Calculated properties

Calculations on Bi$_3$LiS$_5$ (C2/m, monoclinic) with r2SCAN+rVV10 yield a magnetic moment per atom of 0.00 μB per atom.
With DFT (r2SCAN), we obtain for CdPd$_3$La$_2$(110) surface (Pnma, orthorhombic) a work function of 2.86 eV.
Calculations on TiIrSi (Pnma) with DFT (r2SCAN) yield a magnetic moment per atom of 0.00 μB per atom.
Calculations on Mn$_4$BaRbAs$_4$ (P4/mmm, tetragonal) (compare: elements) with DFT-LDA yield a volume in the local-density approximation of 19.85 Å3/atom, an E$_f$ (LDA) of -0.388 eV atom⁻¹ and a largest magnetic moment on any atom from DFT-LDA of 2.25 μ_B.